First-principles data

N12 gives Al3PAs2 [Pmm2] an electron effective mass of 0.31 m_0.
HSE06 gives B2CTe [I-42d] an electron effective mass of 0.26 m_0.
HSE06 gives Cd7Se3Te4 [R3m] an electron effective mass of 0.11 m_0.
HSE06 gives Na2Ag2TiS4 [C222] an electron effective mass of 0.63 m_0.
vdW-DF3-opt1 gives PbZn4SSe4 [R3m] an electron effective mass of 0.83 m_0.
PBEsol gives Sr2InBiO6 [C2/m] an electron effective mass of 0.42 m_0.
r2SCAN+rVV10 gives Al6As5Sb [P-4m2] (remark: doubtful) an electron effective mass of 0.30 m_0.
r2SCAN+D3(BJ) predicts that Bi2Se2ICl [Cm] has an electron effective mass of 0.39 m_0.